Computed values

Q: What does LAK on r²SCAN+rVV10 geometries give for Se-site-doped 2H-MoSe₂ (P63/mmc) with an atomic ratio As/(Se + As) of 2.08% (6.7×10²⁰ cm⁻³) (bulk layered crystal, periodic array of neutral dopants, at the undoped r2SCAN+rVV10 lattice, no spin-orbit coupling) (remark: the same calculation in HSE06 missed its lab check)?
A: The c-axis optical effective mass of the pure host with the Fermi level rigidly shifted to give the same hole density is 1.26 m_e and the optical mass m*_opt normal to c (undoped host, rigid bands, same hole concentration) is 0.896 m_e.

Task: estimate the r²SCAN on r²SCAN+rVV10 geometries result for hexagonal MoSe₂ (2H, P63/mmc) with 12.5% V occupancy of the Mo site (2.0×10²¹ V atoms/cm³) (bulk layered crystal, periodic array of neutral dopants, at the undoped r2SCAN+rVV10 lattice, no spin-orbit coupling) (remark: the same calculation in HSE06 missed its lab check).
Answer: c-axis optical effective mass of the pure host with the Fermi level rigidly shifted to give the same hole density 1.53 m_e and optical mass m*_opt normal to c (undoped host, rigid bands, same hole concentration) 0.905 m_e

Task: estimate the TASK on r²SCAN geometries result for P42/mnm SnO₂ containing 5.7×10²⁰ Sb atoms/cm³ in place of 2.08% of the Sn atoms (periodic array of neutral dopants, at the undoped r2SCAN lattice, no spin-orbit coupling) (remark: the same calculation in HSE06 missed its lab check).
Answer: optical effective mass for E ∥ c (pure host, rigid bands, equal electron count) 0.317 m_e and optical effective mass for E ⊥ c (pure host, rigid bands, equal electron count) 0.383 m_e

Q: What does HSE06 on r²SCAN geometries give for 4H-SiC (P63mc) with Bi on 2.78% of the C sites (1.3×10²¹ cm⁻³) (periodic array of neutral dopants, site beside 4 Si (hexagonal), at the undoped r2SCAN lattice, site symmetry 3m, no spin-orbit coupling) (remark: this method missed its lab check; another form is close in energy, and other methods may prefer it; dopant states pin the Fermi level, so the carrier count is an estimate)?
A: The optical effective mass for E ∥ c (pure host, rigid bands, equal electron count) is 0.662 m_e and the optical effective mass for E ⊥ c (pure host, rigid bands, equal electron count) is 0.364 m_e.

Task: estimate the r2SCAN result for the P-4m2 phase of Si₃Ge in which boron substitutes for 12.5% of the germanium atoms (1.5×10²¹ dopants per cm³) (ordered alloy, periodic array of neutral dopants, at the undoped r2SCAN lattice, no spin-orbit coupling) (remark: the same calculation in HSE06 missed its lab check).
Answer: c-axis optical effective mass of the pure host with the Fermi level rigidly shifted to give the same hole density 0.374 m_e and optical mass m*_opt normal to c (undoped host, rigid bands, same hole concentration) 0.373 m_e

Task: estimate the LAK on r²SCAN+rVV10 geometries result for hexagonal WS₂ (2H, P63/mmc) with 12.5% Nb occupancy of the W site (2.3×10²¹ Nb atoms/cm³) (bulk layered crystal, periodic array of neutral dopants, at the undoped r2SCAN+rVV10 lattice, no spin-orbit coupling) (remark: the same calculation in HSE06 missed its lab check).
Answer: c-axis optical effective mass of the pure host with the Fermi level rigidly shifted to give the same hole density 1.09 m_e and optical mass m*_opt normal to c (undoped host, rigid bands, same hole concentration) 0.764 m_e

Task: estimate the TASK on r²SCAN geometries result for GaN (P63mc) with O on 6.25% of the N sites (2.7×10²¹ cm⁻³) (periodic array of neutral dopants, at the undoped r2SCAN lattice, no spin-orbit coupling) (remark: the same calculation in HSE06 missed its lab check).
Answer: optical effective mass for E ∥ c (pure host, rigid bands, equal electron count) 0.557 m_e and optical effective mass for E ⊥ c (pure host, rigid bands, equal electron count) 0.629 m_e

Q: What does r²SCAN on r²SCAN+rVV10 geometries give for W-site-doped 2H-WS₂ (P63/mmc) with an atomic ratio Nb/(W + Nb) of 3.12% (5.7×10²⁰ cm⁻³) (bulk layered crystal, periodic array of neutral dopants, at the undoped r2SCAN+rVV10 lattice, no spin-orbit coupling) (remark: the same calculation in HSE06 missed its lab check)?
A: The c-axis optical effective mass of the pure host with the Fermi level rigidly shifted to give the same hole density is 0.928 m_e and the optical mass m*_opt normal to c (undoped host, rigid bands, same hole concentration) is 0.704 m_e.

Q: What does TASK on r²SCAN geometries give for Sn-doped InGaZnO₄ (R3m, 11.1% of In sites substituted, 1.4×10²¹ cm⁻³) (crystal with Ga and Zn in separate layers, periodic array of neutral dopants, at the undoped r2SCAN lattice, no spin-orbit coupling) (remark: the same calculation in HSE06 missed its lab check)?
A: The optical effective mass for E ∥ c (pure host, rigid bands, equal electron count) is 0.557 m_e and the optical effective mass for E ⊥ c (pure host, rigid bands, equal electron count) is 0.444 m_e.

Task: estimate the HSE06 on r²SCAN geometries result for Sb-doped InGaZnO₄ (R3m, 25% of Zn sites substituted, 3.1×10²¹ cm⁻³) (crystal with Ga and Zn in separate layers, periodic array of neutral dopants, at the undoped r2SCAN lattice, site symmetry m, no spin-orbit coupling) (remark: this method missed its lab check).
Answer: optical effective mass for E ∥ c (pure host, rigid bands, equal electron count) 1.05 m_e and optical effective mass for E ⊥ c (pure host, rigid bands, equal electron count) 0.532 m_e

Task: estimate the r2SCAN result for Ti-doped InGaZnO₄ (R3m, 25% of Ga sites substituted, 3.1×10²¹ cm⁻³) (crystal with Ga and Zn in separate layers, periodic array of neutral dopants, at the undoped r2SCAN lattice, no spin-orbit coupling) (remark: the same calculation in HSE06 missed its lab check; dopant states pin the Fermi level, so the carrier count is an estimate).
Answer: optical effective mass for E ∥ c (pure host, rigid bands, equal electron count) 0.642 m_e and optical effective mass for E ⊥ c (pure host, rigid bands, equal electron count) 0.462 m_e

Q: What does LAK on r²SCAN geometries give for Si3Ge (P-4m2) with Sb on 6.25% of the Ge sites (7.5×10²⁰ cm⁻³) (ordered alloy, periodic array of neutral dopants, at the undoped r2SCAN lattice, no spin-orbit coupling) (remark: the same calculation in HSE06 missed its lab check)?
A: The optical effective mass for E ∥ c (pure host, rigid bands, equal electron count) is 0.439 m_e and the optical effective mass for E ⊥ c (pure host, rigid bands, equal electron count) is 0.465 m_e.

Q: What does TASK on r²SCAN+rVV10 geometries give for S-site-doped 2H-MoS₂ (P63/mmc) with an atomic ratio As/(S + As) of 1% (3.7×10²⁰ cm⁻³) (bulk layered crystal, periodic array of neutral dopants, at the undoped r2SCAN+rVV10 lattice, no spin-orbit coupling) (remark: the same calculation in HSE06 missed its lab check)?
A: The c-axis optical effective mass of the pure host with the Fermi level rigidly shifted to give the same hole density is 0.874 m_e and the optical mass m*_opt normal to c (undoped host, rigid bands, same hole concentration) is 0.703 m_e.

Q: What does LAK on r²SCAN geometries give for tetragonal SnO₂ (P42/mnm) with 2.08% of the O atoms replaced by Cl (1.1×10²¹ cm⁻³) (periodic array of neutral dopants, at the undoped r2SCAN lattice, site symmetry mm2, no spin-orbit coupling) (remark: the same calculation in HSE06 missed its lab check; another form is close in energy, and other methods may prefer it)?
A: The optical effective mass for E ∥ c (pure host, rigid bands, equal electron count) is 0.358 m_e and the optical effective mass for E ⊥ c (pure host, rigid bands, equal electron count) is 0.439 m_e.

Task: estimate the r2SCAN result for ZnO (P63mc) with Sb on 2.08% of the Zn sites (8.8×10²⁰ cm⁻³) (periodic array of neutral dopants, at the undoped r2SCAN lattice, site symmetry 3m, no spin-orbit coupling) (remark: the same calculation in HSE06 missed its lab check; another form is close in energy, and other methods may prefer it).
Answer: optical effective mass for E ∥ c (pure host, rigid bands, equal electron count) 0.425 m_e and optical effective mass for E ⊥ c (pure host, rigid bands, equal electron count) 0.444 m_e

Q: What does LAK on r²SCAN geometries give for hexagonal GaN (P63mc) with Be substituting for 6.25% of the Ga atoms (2.7×10²¹ cm⁻³) (periodic array of neutral dopants, at the undoped r2SCAN lattice, no spin-orbit coupling) (remark: the same calculation in HSE06 missed its lab check)?
A: The c-axis optical effective mass of the pure host with the Fermi level rigidly shifted to give the same hole density is 1.44 m_e and the optical mass m*_opt normal to c (undoped host, rigid bands, same hole concentration) is 1.46 m_e.

Task: estimate the LAK on r²SCAN geometries result for Sn-doped InGaZnO₄ (R3m, 6.25% of In sites, 7.7×10²⁰ cm⁻³) (crystal with Ga and Zn in separate layers, periodic array of neutral dopants, at the undoped r2SCAN lattice, no spin-orbit coupling) (remark: the same calculation in HSE06 missed its lab check).
Answer: optical effective mass for E ∥ c (pure host, rigid bands, equal electron count) 0.400 m_e and optical effective mass for E ⊥ c (pure host, rigid bands, equal electron count) 0.391 m_e

Task: estimate the TASK on r²SCAN geometries result for hexagonal ZnO (P63mc) with B substituting for 6.25% of the Zn atoms (2.6×10²¹ cm⁻³) (periodic array of neutral dopants, at the undoped r2SCAN lattice, no spin-orbit coupling) (remark: the same calculation in HSE06 missed its lab check).
Answer: optical effective mass for E ∥ c (pure host, rigid bands, equal electron count) 0.545 m_e and optical effective mass for E ⊥ c (pure host, rigid bands, equal electron count) 0.567 m_e

Q: What does TASK on r²SCAN geometries give for hexagonal ZnO (P63mc) with Ti substituting for 6.25% of the Zn atoms (2.6×10²¹ cm⁻³) (periodic array of neutral dopants, at the undoped r2SCAN lattice, no spin-orbit coupling) (remark: the same calculation in HSE06 missed its lab check; dopant states pin the Fermi level, so the carrier count is an estimate)?
A: The optical effective mass for E ∥ c (pure host, rigid bands, equal electron count) is 0.513 m_e and the optical effective mass for E ⊥ c (pure host, rigid bands, equal electron count) is 0.535 m_e.

Task: estimate the r2SCAN result for germanium-doped P6₃mc ZnO with 2.08% substitution on the zinc sublattice (8.8×10²⁰ dopant atoms/cm³) (periodic array of neutral dopants, at the undoped r2SCAN lattice, no spin-orbit coupling) (remark: the same calculation in HSE06 missed its lab check).
Answer: optical effective mass for E ∥ c (pure host, rigid bands, equal electron count) 0.509 m_e and optical effective mass for E ⊥ c (pure host, rigid bands, equal electron count) 0.530 m_e

Q: What does r2SCAN give for P-4m2 Si₃Ge with 7.5×10²⁰ Al atoms/cm³ occupying 2.08% of the Si positions (ordered alloy, periodic array of neutral dopants, site beside 2 Si and 2 Ge, at the undoped r2SCAN lattice, site symmetry mm2, no spin-orbit coupling) (remark: the same calculation in HSE06 missed its lab check; another form is close in energy, and other methods may prefer it)?
A: The c-axis optical effective mass of the pure host with the Fermi level rigidly shifted to give the same hole density is 0.343 m_e and the optical mass m*_opt normal to c (undoped host, rigid bands, same hole concentration) is 0.344 m_e.

Task: estimate the LAK on r²SCAN geometries result for tetragonal SnO₂ (P42/mnm) with 4.17% of the Sn atoms replaced by Nb (1.1×10²¹ cm⁻³) (periodic array of neutral dopants, at the undoped r2SCAN lattice, no spin-orbit coupling) (remark: the same calculation in HSE06 missed its lab check; dopant states pin the Fermi level, so the carrier count is an estimate).
Answer: optical effective mass for E ∥ c (pure host, rigid bands, equal electron count) 0.248 m_e and optical effective mass for E ⊥ c (pure host, rigid bands, equal electron count) 0.299 m_e

Q: What does LAK on r²SCAN geometries give for InGaZnO4 (R3m) with Hf on 11.1% of the In sites (1.4×10²¹ cm⁻³) (crystal with Ga and Zn in separate layers, periodic array of neutral dopants, at the undoped r2SCAN lattice, site symmetry m, no spin-orbit coupling) (remark: the same calculation in HSE06 missed its lab check; another form is close in energy, and other methods may prefer it)?
A: The optical effective mass for E ∥ c (pure host, rigid bands, equal electron count) is 0.518 m_e and the optical effective mass for E ⊥ c (pure host, rigid bands, equal electron count) is 0.444 m_e.

Q: What does r2SCAN give for 4H-SiC (P63mc) with As on 2.08% of the C sites (1.0×10²¹ cm⁻³) (periodic array of neutral dopants, site beside 4 Si (hexagonal), at the undoped r2SCAN lattice, site symmetry 3m, no spin-orbit coupling) (remark: the same calculation in HSE06 missed its lab check; another form is close in energy, and other methods may prefer it)?
A: The optical effective mass for E ∥ c (pure host, rigid bands, equal electron count) is 0.613 m_e and the optical effective mass for E ⊥ c (pure host, rigid bands, equal electron count) is 0.374 m_e.